Computed values

crystal & case & theory & enthalpy of mixing from the two-dimensional end members SbTaSe4 and BiTaSe4 of the same structure type [meV per atom] \\
\hline
BiSbTa2Se8 & freestanding sheet & PET-MAD-S 1.6 (machine-learned potential) & 0.505 \\